Within PET-OMAD-S (machine-learned potential), titanium carbide (Ti8C5) [No. 166] (+1.5% axial strain along [0001] at fixed cross-section) is found to have an energy difference ΔE with respect to the unstrained lattice of 2.507 meV/atom and a uniaxial stress σ (positive in tension) of 4.370 GPa.